First-principles data

Formula, Case, Method, Remark, N Bader charge (ground state) [e], "Q_Bader of N (final state, incl. core-hole charge) [e]", "Number of electrons gained by the adsorbate on core-hole formation from Bader analysis, which overestimates the charge transfer"
amorphous SiO2 with 4.1 OH groups/nm², "N atom (in C8H25N4Sn; bonded to H, 2 C and Sn) of reacted Sn(NMe2)4 (turned into C8H25N4Sn (with H from the slab, on O)), adsorbed at a surface density of 0.69 × 10¹⁴ per cm²", r²SCAN on r²SCAN+rVV10 geometries, "one small patch, and a learned potential made the glass; the surface is metastable, as it has a lower form; other products may be lower", -1.18, -1.21, 0.08